[r2SCAN] LiYbSb (space group Pnma, #62): interband ε2 (0.5 eV) = 11, interband ε2 (0.75 eV) = 9.7, interband ε2 (1 eV) = 6.3, interband ε2 (1.25 eV) = 5.9, interband ε2 (1.5 eV) = 4.1, interband ε2 (2 eV) = 3.7
[HSE06] MnThI6 (space group P-31m): calculated least direct gap = 2.96 eV, calculated band gap with spin-orbit coupling = 2.87 eV
[r2SCAN+rVV10] C₄H₁₀O (space group P1, #1): bulk over shear modulus = 2.28, longitudinal sound speed = 4.07 km/s, transverse sound speed = 2.14 km/s, mean sound speed = 2.39 km/s, Debye temperature = 367 K, minimum lattice thermal conductivity = 1.2 W/(m K)
[r2SCAN] CrPd₂Cu₂ (space group C2/m, #12): field gradient Vzz (Cr) = 0.84 ×10²¹ V/m², field gradient's asymmetry (Cr) = 0.70, quadrupole coupling size (Cr) = 3.06 MHz, highest NQR line (Cr) = 1.65 MHz, field gradient Vzz (Pd) = -3.13 ×10²¹ V/m², field gradient's asymmetry (Pd) = 0.29
[r2SCAN+U+rVV10 shifted to the HSE06 gap] Cs₂SrMnBr₆ (space group P3̄m1, #164): refractive index at long wavelengths = 1.75, electronic permittivity = 3.07, refractive index at 589 nm = 1.78, birefringence at long wavelengths = 0.018, birefringence at 589 nm = 0.020, Abbe number = 33
[r2SCAN] Zr₅TiZn₆ (space group Cmmm, #65): mean Bader basin volume (Zr) = 16.7 Å³, mean Bader basin volume (Ti) = 13.0 Å³, mean Bader basin volume (Zn) = 19.6 Å³
[r2SCAN] HfNiCuAl (space group P6₃mc, #186): states at the Fermi level = 0.60 per eV per atom
[r2SCAN] Ba₂Fe₄CP₃ (space group Amm2, #38): net magnetic moment = 0.00 μB per atom